DFT results

Q: What does PBEsol give for orthorhombic Co2Fe3Ti in Cmmm, No. 65 (remark: doubtful)?
A: The density of states within about 0.2 eV of the Fermi energy is 0.795 states/eV per atom, the degree of spin polarisation around EF is -41.54 % and the largest atomic spin magnetic moment is 2.427 μB.

Task: estimate the PBE result for the (11-20) surface of trigonal Al3AsSb2 in P3m1, No. 156 (6.4 Å film) (remark: doubtful: it includes the strain energy of another functional's geometry).
Answer: γ_surf 0.61 J m-2

Q: What does PBEsol give for MgBi2O6 in Pmn21?
A: The Hill shear modulus is 56.44 GPa, the Hill Young's modulus EH is 140.6 GPa, the Hill-averaged Poisson ratio is 0.245, the aggregate compressional wave velocity VP is 4.742 km/s, the shear sound speed (polycrystalline) is 2.756 km/s and the θD^el is 383.6 K.

Task: estimate the PBEsol result for orthorhombic NiPtSi2 in Pmc2_1, No. 26.
Answer: a 3.430 angstrom, unit-cell edge length b 5.784 angstrom and unit cell dimension c 5.371 angstrom